Nb4C3 (niobium carbide) [C2/m] by DFT (r2SCAN) => average distance from the Nb site to the atoms in its nearest-neighbour shell 2.214 Å
Nb3W2Mo intermetallic [P2/m] by DFT (r2SCAN) => average distance from the Nb site to the atoms in its nearest-neighbour shell 2.955 Å